First-principles data

Task: estimate the DD-PBE0 on HSE06 geometries result for Ti on Mg's site next to interstitial H in MgO in Fm-3m (charge -1, spin 1, about C3v symmetry, nucleus: Mg with 1 H at 1.79 Å and 6 O at 2.12 to 2.24 Å, 2.84 Å from the atom with the most spin, mean of 3 alike) (remark: the isotropic part lacks core polarization).
Answer: ²⁵Mg isotropic hyperfine coupling constant -0.14 MHz and anisotropic ²⁵Mg hyperfine coupling constant b (A∥ = a + 2b) -0.29 MHz